According to DFT-HSE06, a (110)-oriented surface of ZnGaON (Pmc21, orthorhombic) (outermost layer ZnGaON, subsurface ZnGaON, from the bulk band edges) has an electron affinity of 4.07 eV.
At the r2SCAN+rVV10 level, a (100)-oriented surface of Cs2PdH4 (P42/mnm, tetragonal) (outermost layer H, subsurface Cs2PdH2, from the bulk band edges) shows an electron affinity of 1.49 eV.
At the DFT-r2SCAN level, a (11-2)-oriented surface of HfTeO5 (C2/c, monoclinic) (outermost layer 2 O, subsurface O, from the bulk band edges) shows an electron affinity of 4.82 eV.
According to r2SCAN+U, a (100)-oriented surface of Ba2W3O10 (C2/m, monoclinic) (outermost layer half a layer of O, subsurface O, from the bulk band edges) has an electron affinity of 3.38 eV.
At the r2SCAN+rVV10 level, a (100)-oriented surface of SeO2 (P42/mbc, tetragonal) (outermost layer O, subsurface SeO2, from the bulk band edges) shows an electron affinity of 4.47 eV.
According to r2SCAN+U, a (010)-oriented surface of Fe(SeO3)F (P21/c, monoclinic) (outermost layer F (out of O2F), subsurface half a layer of Fe, Se, O, O2F, 2 O (out of O2F) and O, from the bulk band edges) has an electron affinity of 5.75 eV.
At the DFT-r2SCAN level, a (20-1)-oriented surface of Sr2In2O5 (C2/m, monoclinic) (outermost layer half a layer of O, subsurface Sr, from the bulk band edges) shows an electron affinity of 1.23 eV.
At the DFT-r2SCAN level, a (001)-oriented surface of Cu4Ga3AlSe8 (P1, triclinic) (outermost layer Se, subsurface Ga, Se and Al, from the bulk band edges) shows an electron affinity of 4.41 eV.
At the DFT-HSE06 level, a (001)-oriented surface of orthorhombic ZnSb (outermost layer Zn, subsurface Sb, from the bulk band edges) shows an electron affinity of 3.91 eV.
According to DFT-r2SCAN, a (101)-oriented surface of Y2Bi2O7 (P21, monoclinic) (outermost layer 3 O, subsurface Bi, BiO2, BiO, YO2, BiO, Y, YO2 and YO3, from the bulk band edges) has an electron affinity of 4.24 eV.
According to r2SCAN+rVV10, a (010)-oriented surface of C5H10N7NaO2 (P-1, triclinic) (outermost layer H, subsurface O, from the bulk band edges) has an electron affinity of 1.70 eV.
At the r2SCAN+rVV10 level, the (001) surface of C5H16Cl2MgO9P2 (P-1) (ending in H over half a plane of H and H, from the bulk band edges) shows an electron affinity of 1.53 eV.
At the DFT-r2SCAN level, a (010)-oriented surface of Mg(ClO4)2 (P21/c, monoclinic) (outermost layer O, subsurface Cl and O, from the bulk band edges) shows an electron affinity of 3.43 eV.
According to DFT-r2SCAN, a (10-10)-oriented surface of BaCu2GeS4 (P3121, trigonal) (outermost layer half a layer of S, subsurface Ge, from the bulk band edges) has an electron affinity of 3.27 eV.
At the DFT-r2SCAN level, a (001)-oriented surface of GdAl22O34 (P-1, triclinic) (outermost layer half a layer of GdO2, subsurface 2 Al, from the bulk band edges) shows an electron affinity of 2.93 eV.
According to DFT-HSE06, a (31-1)-oriented surface of BaC2 (C2/c, monoclinic) (outermost layer BaC2, subsurface BaC2, from the bulk band edges) has an electron affinity of 2.00 eV.
According to DFT-HSE06, the (101) surface of Ba2IrO5 (Pnma) (ending in 2 O over Ba, from the bulk band edges) has an electron affinity of 3.37 eV.
At the r2SCAN+rVV10 level, a (10-1)-oriented surface of Ba2ZnAsN (P21/m, monoclinic) (outermost layer As, subsurface Ba, from the bulk band edges) shows an electron affinity of 2.25 eV.
According to DFT-r2SCAN, a (10-12)-oriented surface of Li2CeP2 (P-3m1, trigonal) (outermost layer P, subsurface Li, from the bulk band edges) has an electron affinity of 3.69 eV.
At the DFT-HSE06 level, a (0001)-oriented surface of SnSb2Te4 (R-3m, rhombohedral) (outermost layer Te, subsurface Sb, from the bulk band edges) shows an electron affinity of 4.22 eV.
At the DFT-r2SCAN level, the (0001) surface of Ca3(BO3)2 (R-3c) (ending in BO3 over 3 Ca, from the bulk band edges) shows an electron affinity of 0.03 eV.
According to DFT-r2SCAN, a (111)-oriented surface of Ca6NbO8 (Fm-3m, cubic) (outermost layer half a layer of Ca, subsurface O, from the bulk band edges) has an electron affinity of 2.76 eV.
According to DFT-r2SCAN, a (10-10)-oriented surface of Sm3MnAlS7 (P63, hexagonal) (outermost layer half a layer of Mn, subsurface 2 S, from the bulk band edges) (remark: 4f levels left out) has an electron affinity of 3.10 eV.
At the DFT-r2SCAN level, a (100)-oriented surface of RbCrO3Cl (P21/c, monoclinic) (outermost layer O, subsurface Rb, from the bulk band edges) shows an electron affinity of 4.59 eV.